Calculated properties

Within DFT (PBEsol), a (100) film of Cr4Ru (about 10 Å thick ({210} on the underlying cubic axes), with Ta for the outermost Cr) is found to have a vacuum work function of 4.10 eV. A two-dimensional crystal of ZrSe2 (#186) (1-layer) was studied in TASK, where its electron effective mass equals 0.43 m_e.